Computed values

[PBE, unrelaxed] tetragonal iron vanadate (FeVO4) (space group I41md): PBE average altermagnetic splitting = 0.171 eV, max. AM spin splitting (DFT-PBE) = 0.77 eV, PBE transport spin polarisation along the most favourable direction = 11 %, largest PBE site magnetic moment = 3.36 μB
[PBE, unrelaxed] tetragonal MnSnF4 (manganese tin fluoride) (space group I41md): PBE average altermagnetic splitting = 0.054 eV, max. AM spin splitting (DFT-PBE) = 0.26 eV, largest PBE site magnetic moment = 4.21 μB
[PBE, unrelaxed] tetragonal CuMnWS4 (copper manganese tungsten sulfide) (space group P-42c): PBE average altermagnetic splitting = 0.127 eV, max. AM spin splitting (DFT-PBE) = 0.48 eV, largest PBE site magnetic moment = 3.44 μB
[PBE, unrelaxed] orthorhombic Mn3Se2S (space group Cmcm): PBE average altermagnetic splitting = 0.210 eV, max. AM spin splitting (DFT-PBE) = 0.93 eV, largest PBE site magnetic moment = 4.07 μB